{"formula": "cubic TlCoCl3 (thallium cobalt trichloride)", "sg": "Pm-3m", "xc": "r²SCAN+U", "ΔEf [eV atom⁻¹]": -1.10}